Simulation summary

Crystal, Space group, Method, Volume [Å³/atom]
AuAsO4, I-4, HSE06 hybrid DFT, 13.9
Ca2RuSi2, "C2/m, monoclinic", r2SCAN+rVV10, 20.5
SrCa2Te3, "Immm, orthorhombic", r2SCAN+D3(BJ), 33.5
GeSe2, "P4_12_12, tetragonal", r2SCAN meta-GGA, 27.9